MgPo in F4̄3m, #216; r2SCAN+rVV10; net spin moment 0.0 μ_B/atom
CaLaCoNbO₆ in Pc, #7; r2SCAN; atomic volume 12 Å3/atom
Zr₂CdN in Cmcm, #63; r2SCAN; shear modulus G 81 GPa; Young's modulus of elasticity 203 GPa
Hf₃P in I4̄, #82; r2SCAN; crystal density 12.40 g cm⁻³; decomposition energy (negative if stable) 13 meV/atom; E_coh per atom 6.47 eV atom⁻¹; density of states at the Fermi energy 0.47 per eV per atom
Sr₄Al₆O₁₂Te in I4̄3m, #217; r2SCAN; net spin moment 0.0 μ_B/atom
LiSO3Cl in C2/m; HSE06; computed energy gap 6.5 eV
OsRh36Sn23 in R3; r2SCAN (remark: the magnetic order is undecided); net spin moment 0.0 μ_B/atom
Ba₂Sn₃O₈ in C2/m, #12; a learned potential, harmonic, on a structure that the potential relaxed and DFT didn't; frequency of the softest zone-centre optic mode with a machine-learning interatomic potential (negative when imaginary) 97 1/cm; highest zone-centre mode wavenumber from an ML force field neglecting LO/TO splitting 639 1/cm; MLIP-predicted frequency of the softest cell-doubling mode (negative for an unstable mode) 47 1/cm; wavenumber of the largest imaginary mode from a machine-learned force field (written as negative, 0 if absent) 0 1/cm; highest phonon wavenumber calculated with a machine-learning force field 669 1/cm; first moment of the normalised phonon DOS from a machine-learned potential 331 1/cm